DFT results

compound  space group  system  method  result
triclinic BeAg2GeTe3S  P1  -  rSCAN  conduction-band effective mass 0.30 mₑ
RbHg2ScTe4  I222  +1.5% shear strain between [010] and [100]  HSE06  computed electronic band gap 2.06 eV
tetragonal La5AgS8  I-4  +0.8% (100) biaxial strain  PBEsol  conduction-band effective mass 0.71 mₑ
Sr2Cu2O5  Pbam  +2.4% uniaxial strain along [100]  PET-OMAD-S (machine-learned potential)  elastic strain energy 2.572 meV per atom; uniaxial tensile stress (negative in compression) 2.804 GPa